Simulation summary

[r2SCAN+rVV10] VZr3S8 (R-3m, rhombohedral), isolated sheet, 2L: magnetization M = 0.08 μB/atom